First-principles data

Formula & Symmetry & Case & Theory & Remark & Result \\
\hline
amorphous Ga-Zn oxide (Ga:Zn = 1:1) & - & Zn atom (neighbours O at 1.88, 1.98 and 2.27 Å; nearest metal Zn at 2.66 Å; 2.97 Å from the defect) with the most spin in its sphere at an O vacancy holding one H (charge 0; as H on metal; the missing O was bonded to 1 Ga and 3 Zn; nearest metals Zn at 1.9 Å, Zn at 2.1 Å, Ga at 2.1 Å, Zn at 3.0 Å and Ga at 3.3 Å) & r²SCAN & a learned potential made the glass; the structure isn't a minimum in HSE06; it may ionize in a larger cell; this form is never the stable one in HSE06 & net s spin on the atom (in its PAW sphere) 0.121 electrons; net p spin on the atom (in its PAW sphere) 0.054 electrons; net d spin on the atom (in its PAW sphere) -0.011 electrons \\
initially bare Mo(110), then modified (added Cl: 1.2 per nm²) & - & recoil ejection of MoCl from the surface, kick along the outward normal to the group MoCl as a whole with ligands that it shared with its neighbours, which has 10 Mo-Mo and 2 Cl-Mo bonds to the surface and whose Mo lies 1.92 Å below the highest atom, 0.84 nm² cell at 0 K, one trajectory after a recoil of 9.083 eV & r²SCAN molecular dynamics & - & kinetic energy of the MoCl along the normal (at 155.69 fs) 0.90 eV; kinetic energy of the MoCl along the normal (at 204.81 fs) 0.46 eV; kinetic energy of the MoCl along the normal (at 276.26 fs) 0.26 eV \\
H-decorated V_O near the interface of SiO$_{2}$ on Si$_{0.75}$Ge$_{0.25}$(001) strained to match Si & - & 1.8 Å into the amorphous SiO2 from interface 1 & r²SCAN & one site in one model; not checked against measurements & binding energy (positive if bound) relative to interstitial H 5.4 Å into the amorphous SiO2 (Fermi level at the VBM of Si0.75Ge0.25) 1.35 eV \\
beta-gallium oxide & C2/m & substitutional vanadium on the gallium site, octahedral Ga site, charge +2, no free-carrier scattering, 1e20 defects/cm³ & r²SCAN + T-matrix and Boltzmann transport & this method missed its lab check on dopants that give free carriers; the change in the bonds probably reaches beyond the atoms calculated & mean phonon-defect scattering rate from the mass change alone (1.5 THz) 0.030 ns⁻¹; mean phonon-defect scattering rate from the mass change alone (2 THz) 0.11 ns⁻¹; mean phonon-defect scattering rate from the mass change alone (3 THz) 0.52 ns⁻¹; mean phonon-defect scattering rate from the mass change alone (4 THz) 3.9 ns⁻¹; mean phonon-defect scattering rate from the mass change alone (6 THz) 8.8 ns⁻¹ \\
gaseous Zn(SH) & - & name: (sulfanyl)zinc & G0W0@ωB97X-D3(BJ)//ωB97X-D3(BJ) & not checked against measurements & binding energy of occupied level 7 (counted from the highest, with levels of like energy grouped) 21.9 eV \\
perovskite PbTiO3 & - & (111) film at -2% biaxial strain, space group P1, pseudocubic axes a ≤ b ≤ c & r²SCAN+rVV10 & this method missed its lab check; functionals give different space groups; the cell is polar, so this may be a frozen ferroelectric's response; one mode may be slightly unstable; r2SCAN+rVV10 missed a lab check of how strain shifts anatase's soft mode & soft-mode frequency along a 65 cm-1; soft-mode frequency along b 65 cm-1; soft-mode frequency along c 66 cm-1; soft-mode share of the ionic permittivity along a 0.40; soft-mode share of the ionic permittivity along b 0.61; soft-mode share of the ionic permittivity along c 0.63 \\
amorphous phase of In-Ga-Zn-O with 2:3:1 cation stoichiometry & - & O atom (bonded to 1 In, 2 Ga and 1 Zn; 3.31 Å from the defect) at an O vacancy (charge +2; the missing O was bonded to 1 In, 1 Ga and 1 Zn; nearest metals Zn at 1.7 Å, Ga at 1.9 Å, In at 2.3 Å, Ga at 3.5 Å and Ga at 3.8 Å) & r²SCAN & such values missed their lab check; a learned potential made the glass & quadrupole coupling C_Q of ¹⁷O 2.42 MHz; field-gradient asymmetry η 0.55 \\
cobalt aluminide & Pm$\bar{3}$m & under a constant hydrostatic pressure of 4 GPa, in tension along [100], other stresses relaxed, stress and strain counted from the hydrostatic state & r²SCAN & run without spin, though a magnetic state lies lower at the highest stress; past the first instability in r2SCAN & transverse strain (perpendicular to the load and to [010], at 27.5% tensile strain) -7.7 %; transverse strain (perpendicular to the load and to [010], at 30% tensile strain) -8.3 %; transverse strain (perpendicular to the load and to [010], at 32.5% tensile strain) -8.7 %; transverse strain (perpendicular to the load and to [010], at 35% tensile strain) -9.1 %; transverse strain (perpendicular to the load and to [010], at 37.5% tensile strain) -9.5 %; transverse strain (perpendicular to the load and to [010], at 40% tensile strain) -9.8 % \\
fluorinated monoclinic HfO$_{2}$($\bar{1}$11) surface at a F coverage of 18.3 nm⁻² & - & ligand transfer F* + Sn(acac)2 → acac* + SnF(acac), which hands acac to a top Hf atom (originally bonded to 5 F and 3 O), 1.31 nm² cell & rev-vdW-DF2//r²SCAN+rVV10 & not checked against measurements; the starting site has a lower form; the surface is metastable, as it has a lower form & energy of the most strongly bound state found (relative to the separated reactants) -2.19 eV; reaction energy (from the most strongly bound state found to the separated products) 1.60 eV \\
a layer of atomic H on the Cu(100) surface & - & 15.4 H atoms/nm² & BEEF-vdW on rescaled rev-vdW-DF2 geometries & the same calculation in rev-vdW-DF2 missed its lab check on pure metals & mean adsorption energy per H atom (H taken from gaseous ½ H2, negative if exothermic) 0.20 eV \\
otherwise H-terminated Ge(110) & - & band of the Ge-H stretch of GeH bonded to three Ge (one mode per cell) beside the reacting site before the step AsH3(g) → AsH2* + H* (at two bonded surface atoms (bare Ge and bare Ge)), 1.4 nm² cell & r²SCAN+rVV10 & - & mean length of the stretching bonds 1.550 Å; Cartesian force constant between the bond's two atoms (along the bond) 14.3 eV/Å² \\
(0001) face of bare ruthenium & - & ordered monolayer of the sulfonic acid C10H5F17O3S (R-SO3H → RSO3* + ½ H2, R = 1H,1H,2H,2H-perfluorodecyl) & rev-vdW-DF2 & this kind of calculation missed its lab check & packing density with the lowest energy per molecule (out of 2.27, 2.65 and 3.17) 3.17 molecules/nm² \\